Formula	Space group	System	experimental value	Method	Remark	Conduction-band effective mass [m_e]
γ-trisilicon tetranitride	-	+0.75% (001) biaxial strain	Si3N4 (amorphous): electron mass 0.5 m_e (film, approximate value)	r²SCAN+D3(BJ)	-	0.38
Ta3NbN4	C2	+3.38% shear, axes [010] and [100]	-	GGA-PBEsol	doubtful	0.49
ScBiSb2Se6	-	sheet	-	GGA-PBEsol	-	0.19
Ta2O5 (ditantalum pentoxide)	Cm	+2.25% shear, axes [001] and [010]	-	LDA	-	2.58
ScGa2N3	Cm	-	-	GGA-PBEsol	-	0.22
GeSi2O6	C2	+3% biaxial strain in the (001) plane	-	GGA-PBEsol	-	0.54
InGaAlP3	P3m1	-	-	GGA-PBEsol	-	0.12
Cs2NaYCl6 (dicesium sodium yttrium hexachloride)	P4/mmm	P = 8 GPa	-	r²SCAN	-	0.97